First-principles data

According to r²SCAN+rVV10, a surface Hf atom (bonded to 5 O and F, and to C of the adsorbate; 3.3 Å below the adsorbate-free surface's top heavy atom) beside intact adsorbed InMe3 on amorphous HfO2 with 6.7 F per nm² (coverage 0.84 per nm²) (remark: one small patch, and a learned potential made the glass; the surface is metastable, as it has a lower form) has a d_min(Hf–O) of 1.99 Å, a d_max(Hf–O) of 2.60 Å, a hafnium–fluorine bond length of 2.11 Å and a d(Hf–C_ads) of 2.72 Å.
At the r²SCAN level, an O atom (bonded to 1 Ga and 3 Zn; 4.00 Å from the defect) at interstitial H (charge +1; as a hydroxyl; nearest metals Zn at 2.3 Å, Zn at 2.4 Å, Ga at 2.5 Å, Zn at 2.5 Å and Zn at 2.5 Å) in Ga-Zn-O in the amorphous phase (Ga:Zn at. ratio 1:2) (remark: not checked against measurements; a learned potential made the glass; without the cell's charged background, about 0.2 eV higher per unit of positive charge; with the core hole its sign may differ) shows an initial-state contribution to the O 1s binding energy shift from the average over O atoms in the defect-free film of 0.92 eV and an initial-state contribution to the O 1s binding energy shift, referenced to the same atom with no defect present of 0.23 eV.
At the transition-state theory on rev-vdW-DF2//r²SCAN+rVV10 level, the reaction N-ZrCl(NH2)2* + NH3 → N-Zr(NH2)3* + HCl (co-reactant's ligand exchange; following N-H* + ZrCl4 → N-ZrCl3* + HCl and then N-ZrCl3* + NH3 → N-ZrCl2(NH2)* + HCl and then N-ZrCl2(NH2)* + NH3 → N-ZrCl(NH2)2* + HCl; the grafted Zr is bonded to one N and three NH2 of the surface) on β-Si3N4(0001) with respective NH2 and NH surface densities of 6.0 and 6.0 nm⁻² (1.50 nm² cell) (remark: r2SCAN+rVV10 missed its lab check on barriers; the products lie above the transition state) shows a log_10 k(300 °C) for barrier crossing by the adsorbed reactant (k in s⁻¹) of 5.0 and a log_10 k(400 °C) for barrier crossing by the adsorbed reactant (k in s⁻¹) of 6.0.
At the r²SCAN-D4/SMD//B3LYP-D4 level, the aqueous SiH2(GeH3)-GeH3 + OH⁻ reaction (Si–Ge cleavage, SiGe cluster model) (1 further explicit water, etchant at 1 mol/L, associative path) (remark: this method missed its lab check; with so few waters the separated reactants lie too high, so the etchant seems too reactive) shows a ΔG of the product complex vs. separated reactants (25 °C) of -66.8 kJ mol⁻¹.
According to HSE, the point defect W_C in carbon [Fd-3m, No. 227] (charge +1, spin 1/2, about D2d symmetry, nucleus: C with 4 C at 1.50 to 1.56 Å, 2.61 Å from the atom with the most spin, mean of 8 alike) has a principal ¹³C hyperfine coupling constant of smallest magnitude of 29.7 MHz, an intermediate-magnitude principal value of the ¹³C hyperfine tensor of 29.8 MHz, a largest-magnitude principal component of the carbon-13 HFC tensor of 37.0 MHz and a core-polarization correction to the ¹³C Fermi-contact hyperfine coupling of -1.47 MHz.
At the r²SCAN level, a Zn atom (neighbours O at 1.97, 2.02, 2.03 and 2.03 Å; nearest metal Zn at 2.69 Å; 2.05 Å from the defect) at an O vacancy holding one H (charge 0; as H on metal; the missing O was bonded to 4 Zn; nearest metals Zn at 1.9 Å, Zn at 2.1 Å, Zn at 2.1 Å, Zn at 2.7 Å and Zn at 3.3 Å) in In-Zn-O in the amorphous phase (In:Zn at. ratio 1:3) (remark: a learned potential made the glass; the structure isn't a minimum in HSE06; it may ionize in a larger cell; this form is never the stable one in HSE06) shows a s contribution to the local spin moment in the PAW sphere of 0.004 electrons, a p-orbital spin population in the atom's PAW sphere of 0.002 electrons and a d contribution to the atomic spin moment inside the PAW sphere of 0.001 electrons.
At the r²SCAN+rVV10//rev-vdW-DF2 level, the reaction Ti(N(CH3)2)2Cl2* → Ti(CH3NCH2)(N(CH3)2)Cl2* + H* on Si-terminated C54-TiSi2(111) precovered with 7.3 CH3 per nm² (1.36 nm² cell) (remark: the same calculation in rev-vdW-DF2 missed its lab check on clean surfaces' barriers; the surface itself rearranges; the layer rearranges into a lower form than its reference; an adsorbed state may be short-lived; the layer has a lower arrangement that the search missed; counts from the reactant's rearranged layer; may include a further rebuilding of the surface) shows an activation barrier relative to the adsorbed reactant of 1.64 eV.
At the rev-vdW-DF2 level, the reaction cyclo[CCHCH(O)CHCH]* → cyclo[CCCHCH(O)CH]* + H* on Ir(100) (remark: not checked against measurements) shows a reaction energy for separately adsorbed reactants and products of -0.09 eV.
According to HSE, Mg on Ga's site next to a vacancy of Ga in wurtzite GaN [P63mc] (net spin 0 μB at charge 0 and 1 μB at charge -1, in a metastable form at charge -1) (remark: a lower electronic state was found; such values missed their lab check) has a lattice relaxation energy in charge state 0, starting from the relaxed structure of charge state -1 of 1.04 eV, a Huang–Rhys S of the final charge state 0 after a vertical transition at the geometry of charge state -1 of 24, an effective vibrational quantum ħΩ at charge 0 along the generalized coordinate Q between charge states 0 and -1 of 41 meV, a lattice relaxation energy in charge state -1, starting from the relaxed structure of charge state 0 of 1.02 eV, a Huang–Rhys S of the final charge state -1 after a vertical transition at the geometry of charge state 0 of 25 and an effective vibrational quantum ħΩ at charge -1 along the generalized coordinate Q between charge states 0 and -1 of 37 meV.
According to PW6B95-D3(BJ)//ωB97X-D3(BJ), the reaction MoO2F2(g) + Si2Cl6(g) → MoO2(SiCl3)F(g) + SiCl3F(g) (remark: not checked against measurements; a species has a lower, rearranged form) has an enthalpy change of the reaction at 298 K of -26.2 kJ mol⁻¹.
At the DFT-LDA level, wurtzite GaN with Mg on 16.7% of the cation sites and Hf on 16.7% of the cation sites ((0001) film at 0% biaxial strain, one quasi-random Ga32Mg8Hf8N48 cell) (remark: not checked against measurements) shows an a lattice parameter of 3.252 Å and a cell length c of 5.170 Å.
At the r²SCAN ΔSCF level, Li_Zn–Va_Se in zinc selenide (charge +1, atom: Se with 3 Zn at 2.41 to 2.43 Å and 1 Li at 2.42 Å, 2.4 Å from the defect) (remark: such values missed their lab check, which had only other elements) shows a Se 3d core-electron binding energy shift (ΔCEBE) relative to the pristine lattice of -0.09 eV, an initial-state contribution to the Se 3d core-level shift relative to the perfect crystal of -0.21 eV and a final-state contribution to the Se 3d core-level shift relative to the perfect crystal of 0.12 eV.
According to r²SCAN, Hf_La–O_i in hexagonal lanthanum oxide (charge +1, at a 6-fold site of O, C1 symmetry, local vibrational mode: the only one found about its light atoms, mainly a stretch of O-O) (remark: its lab check passed, but had no case like this) has a change in harmonic vibrational frequency upon ¹⁸O labeling of the ¹⁶O atom of the defect of -26.6 cm^-1 and a harmonic ¹⁶O → ¹⁸O isotope shift for an O atom 1.46 Å from the defect O atom of -24.5 cm^-1.
At the transition-state theory on PBE0-D3(BJ) on r²SCAN+rVV10 geometries level, one N2 molecule in amorphous-phase GeSe (remark: not checked against measurements; a learned potential made the glass; uncertain by an order of magnitude or more; a real film may be far more permeable; in some cells a lower path may be missing, or the top is approximate, as no saddle converged, or the barrier is only a lower bound for its path) shows a common logarithm of the infinite-dilution permeability in mol m⁻¹ s⁻¹ Pa⁻¹ at T = 25 °C (median of 5 supercells) of -39.8, a common logarithm of the infinite-dilution permeability in mol m⁻¹ s⁻¹ Pa⁻¹ at T = 200 °C (median of 5 supercells) of -30.7 and a common logarithm of the infinite-dilution permeability in mol m⁻¹ s⁻¹ Pa⁻¹ at T = 400 °C (median of 5 supercells) of -26.0.
At the r²SCAN level, interstitial N at the Σ5 (310)[001] symmetric tilt grain boundary in bcc Mo (one N atom per 0.31 nm² of boundary, pulled along its normal at 0 K with the lateral lattice held, 52-site bicrystal 5.2 Å across at its narrowest with boundaries 13 Å apart) (remark: not checked against measurements; usually a few % past an instability) shows a theoretical strength σth (maximum normal stress in tension) of 26.0 GPa.
According to r²SCAN+rVV10, the band of the Si-C stretch of C bonded to two C and Si (mixed with the C-C stretch of CH bonded to two C; bend of CH bonded to two C; one mode per cell) at the reacting site after the step O-H* + SiPh(OMe)3 → O-SiPh(OMe)2* + MeOH on a-SiO2 with 4.1 surface OH sites per nm² (1.5 nm² cell) (remark: such values missed their lab check in r2SCAN+rVV10; one small patch, and a learned potential made the glass; the product may have lower forms) has a harmonic wavenumber of 1149 cm^-1.
At the DD-PBE0 on HSE06 geometries level, Ge on Si's site next to Se on Si's site in diamond cubic Si [Fd-3m] (charge +1, spin 1/2, about C3v symmetry, nucleus: Si with 4 Si at 2.35 to 2.36 Å, 3.67 Å from the atom with the most spin, mean of 3 alike) (remark: probably depends on the cell's size) shows a site spin magnetisation (Voronoi-cell integration) of 0.011 electrons.
At the r²SCAN level, gallium antimonide [F-43m, No. 216] (in tension along [111], other stresses relaxed) (remark: past the first instability in r2SCAN) shows a σ_true at 15% tensile strain of 9.92 GPa, a σ_true at 16% tensile strain of 9.92 GPa, a σ_true at 17.5% tensile strain of 9.83 GPa and a σ_true at 20% tensile strain of 9.00 GPa.
According to B3LYP-D4/C-PCM, the first transition state in the aqueous cleavage of the Si-N bond of SiF3-NHSiH3 (a cluster model of silicon nitride) by OH⁻ (4 further explicit waters, etchant at 1 mol/L, associative path; at this point: Si-O forms and H transfer) (remark: the vibrations don't confirm a saddle) has a r(Si–N_leaving) of 1.659 Å, a magnitude of the imaginary wavenumber of 20 cm^-1, a Si-O distance (forming bond) of 3.050 Å and a forming bond–leaving group bond angle of 79 °.
According to r²SCAN, N on O's site next to S on O's site in wurtzite ZnO [P63mc] (charge +2, C1 symmetry, local vibrational mode: the 3rd highest of 4, mainly a stretch of Zn-S, in a phonon gap) has a mode kinetic energy fraction on the defect S of 0.63, a squared amplitude of the normalized mass-weighted eigenvector on a Zn atom 2.30 Å from the defect S of 0.12, a mode kinetic energy fraction on the defect N of 0.11 and an angle of the mode eigenvector to the crystallographic c axis at the defect's sulfur atom of 69 °.
At the RPBE//r²SCAN+rVV10 level, the reaction O-H* + O-GaCl2* → (O)2GaCl* + HCl (later ligand exchange; following O-H* + GaCl3 → O-GaCl2* + HCl; the grafted Ga is bonded to one O and two OH of the surface) on hydroxylated beta-Ga2O3 (010) surface with 5.8 terminal and 5.8 bridging OH groups per square nanometre (1.37 nm² cell) (remark: r2SCAN+rVV10 missed its lab check on barriers; a lower path may exist; the saddle may be that of another motion) shows an activation energy of 1.12 eV, an Eb,rev referenced to the adsorbed products of 0.02 eV and an overall activation energy, largest rise from any state to a later one, with desorption included of 1.12 eV.
At the r²SCAN level, CdTe (F-43m) with Sb on 3.12% of the Te sites (4.5×10²⁰ cm⁻³) (periodic array of neutral dopants, at the undoped r2SCAN+rVV10 lattice, no spin-orbit coupling) (remark: not checked against measurements) shows an E_VBM − EF of the pure host at equal hole concentration with a homogeneous compensating background charge of 0.126 eV.
According to transition-state theory on r²SCAN+rVV10, the reaction Si-O + H2S → Si-SH + H-O of one molecule with one Si-O bond in Si22C22O33H66 supercell representing low-k OSG (SiCOH) with one terminal methyl per Si (at one 1.62 Å bond picked as typical, with the attacked Si bonded to 3 O and 1 C, and the leaving O to 2 Si at an angle of 148° to the bond) (remark: not checked against measurements; the glass is a bond-switching model; rough, as the saddle's unstable mode wasn't resolved; no tunnelling or back reaction) has a log₁₀(k0/s⁻¹) at 25 °C, with the zero-point term absorbed into the prefactor k0 of 11.0, a log10 of the rate constant in s⁻¹ from the pre-reaction complex at 400 °C of -4.4, a log₁₀ of the pseudo-first-order rate constant per bond in s⁻¹, in equilibrium with gas at 1 bar and 400 °C of -8.7, a log₁₀(k0/s⁻¹) at 400 °C, with the zero-point term absorbed into the prefactor k0 of 11.4, a log10 of the rate constant in s⁻¹ from the pre-reaction complex at 900 °C of 2.4 and a log₁₀ of the pseudo-first-order rate constant per bond in s⁻¹, in equilibrium with gas at 1 bar and 900 °C of -2.7.
At the PBEsol ΔSCF on r²SCAN+rVV10 geometries level, a surface Co atom (bonded to 9 Co, and to O and C of the adsorbate; level with the adsorbate-free surface's top heavy atom; one of 2 alike) beside the adsorbed product of the step Mo(CO)6 → Mo(CO)5* + CO* on pristine Co(0001) (coverage 1.19 per nm²) (remark: its lab check passed, but had no case like this; the product may have lower forms; about the mean of a spin-split line) shows a Co 2p3/2 binding energy shift relative to the substrate peak of -0.09 eV.